Computed values

HSE06 predicts that Sb2AsS2 in C2/m has a calculated minimum direct band gap of 0.88 eV and a calculated band-gap energy (incl. SOC) of 0.63 eV. r2SCAN gives TiIrGa5 in P4/mmm, no. 123 a cell volume per atom of 16.2 Å3/atom. r²SCAN+rVV10 predicts that the (31-3) surface of Sr7Ge2Te3 in C2/m has a surface energy of 0.59 J/m². r²SCAN+rVV10 predicts that BiIn3S6 in C2/m, no. 12 has an enthalpy of formation of -0.66 eV/atom. r2SCAN predicts that the (10-11) surface of AlB2-type VB2 in P6/mmm (remark: on (10−11), O next to V, H to B and V) has a H2O dissociation barrier starting from the gas-phase molecule at the r2SCAN level of 0.33 eV, a r2SCAN H2O* dissociation barrier of 0.92 eV, a DFT-r2SCAN transition-state energy for bond cleavage in H2O of 0.33 eV and a dissociative chemisorption energy of H2O with fragments on neighbouring sites at the r²SCAN level of -0.19 eV. r2SCAN gives the (1 0 3) K2Li2Zn3S5 surface in I-4, no. 82 a surface energy of 0.42 J/m². r²SCAN+U predicts that Ti3O5 in C2/m has a bulk modulus B_0 of 138 GPa. r2SCAN predicts that the (10-10) Nb2Re surface in P-3m1, no. 164 has a surface energy of 2.99 J/m². r2SCAN predicts that CdGaON in P-3m1, no. 164 has an enthalpy of formation of -0.78 eV/atom. r2SCAN predicts that TlRhGeS4 in R-3, no. 148 has an enthalpy of formation of -0.50 eV/atom. r2SCAN predicts that MnRhGe in Pnma, no. 62 has a shear modulus G of 55 GPa and an E of 146 GPa. r²SCAN+U predicts that Ni10Co5O16 in C2 has a maximum local moment m_max of 2.67 μB, a saturation magnetisation μ_0M_s of 0.12 T and an energetic preference for ferromagnetism over the lowest-lying alternative ordering of -122 meV per magnetic atom. HSE06 with spin-orbit coupling gives GeSi in P-3m1, no. 164 a ΔE_g (smallest vertical gap minus band gap, HSE06 with SOC) of 0.03 eV and an E_g(HSE06) − E_g(HSE06+SOC) of 0.09 eV. r²SCAN+U predicts that Sr3V2Si3O12 in Ia-3d has a cell volume per atom of 11.8 Å3/atom. the study of a defect (r²SCAN, against HSE06's band edges) predicts that the H(i) defect in CuZn2AlSe4 in I-42m, no. 121 has a ΔE_f of the defect at midgap under optimal growth conditions for its formation of 1.98 eV. r²SCAN+rVV10 predicts that NaLa4GaS8 in I-4, no. 82 has a net magnetization of 0.00 μB per atom. r2SCAN predicts that Mg3B4 in P63/mmc, no. 194 has an enthalpy of formation of -0.15 eV/atom. HSE06 predicts that AgAu3Sc4O8 in Pmma, no. 51 has a calculated band-gap energy (incl. SOC) of 2.91 eV, a volumetric mass density of 7.55 g cm⁻³ and a ΔE vs. competing phases of 4 meV/atom. HSE06+D3 gives SrCaSeS in R3m, no. 160 an enthalpy of formation of -2.40 eV/atom. r2SCAN predicts that PbPr3Mn4O12 in Pm, no. 6 has a cell volume per atom of 11.7 Å3/atom. r2SCAN predicts that the (0 1 0) surface plane of Bi2Ti2O7 (bismuth pyrotitanate) in Ima2, no. 46 has a surface energy of 0.97 J/m². r2SCAN predicts that Zr11Sn2N10 in R-3m has an enthalpy of formation of -1.72 eV/atom. r2SCAN predicts that a neutral Ni vacancy in NiGa2 in Immm (Ni-rich) has a defect formation energy of 1.08 eV. r²SCAN+rVV10 predicts that K3TaTe4 in Cmc21, no. 36 has a bulk modulus B_0 of 15 GPa. r2SCAN gives the neutral V(La) defect in LiLa3Mg2Ag3As6 in R3, no. 146 a total magnetic moment change ΔM upon vacancy formation of 0.00 μB. HSE06 predicts that Cu18MnIn9Ga7HfO36 in P3m1 has a calculated energy gap of 1.94 eV. r²SCAN+U predicts that the (110) surface of Cs3Cu2AlMo4O16 in I-42d (on: cation) has an energy of adsorption of CO at a metal or metalloid ion site of -1.15 eV, an energy of adsorption of H2O at a metal or metalloid ion site of -0.66 eV and a cation-site adsorption energy of CO relative to that of H2O of -0.49 eV. r2SCAN gives Ni6RuZn in Fm-3m, no. 225 a bulk modulus B_0 of 203 GPa. HSE06 gives La4Ir2O9 in P321, no. 150 a cell volume per atom of 14.2 Å3/atom. r2SCAN gives Zr11C8 in C2/m, no. 12 (spin polarisation off) an enthalpy of formation of -0.89 eV/atom. band alignment in G0W0 (on r²SCAN's bands) gives the (110) surface of AlGeSbO6 in P42nm a G0W0 ionization potential of 9.85 eV and a G0W0 electron affinity of the most stable surface of 5.06 eV. HSE06 gives Ge3I4Br2 in C2/m, no. 12 a calculated minimum direct band gap of 2.63 eV.